DFT results

An O atom (bonded to 2 Ga and 2 Zn; 3.77 Å from the defect) at interstitial H (charge +1; as a hydroxyl; nearest metals Ga at 2.5 Å, Ga at 2.5 Å, In at 2.6 Å, Ga at 2.9 Å and Ga at 3.3 Å) in amorphous In-Ga-Zn oxide (In:Ga:Zn = 1:2:1) was studied in r²SCAN (remark: such values missed their lab check; a learned potential made the glass), where its oxygen-17 quadrupolar coupling C_Q equals -2.68 MHz and its asymmetry parameter η of the electric field gradient tensor equals 0.64.
An O atom (bonded to 1 In, 1 Ga and 1 Zn; 2.63 Å from the defect) at interstitial H (charge -1; as H on metal; nearest metals In at 1.9 Å, In at 2.1 Å, In at 2.8 Å, In at 2.8 Å and Zn at 2.9 Å) in amorphous InGaZnO4 with a low mass density of 4.75 g cm⁻³ was studied in HSE06 on r²SCAN geometries (remark: such values missed their lab check; a learned potential made the glass; the structure isn't a minimum in HSE06; usually not the lowest form at this charge), where its oxygen-17 quadrupolar coupling C_Q equals 4.06 MHz.